DFT results

compound	space group	system	method	theoretical band gap Eg [eV]	observed
orthorhombic Sb	Imma	ISPIN = 1	r2SCAN+rVV10	0.00	Sb (amorphous): band gap 0.1 eV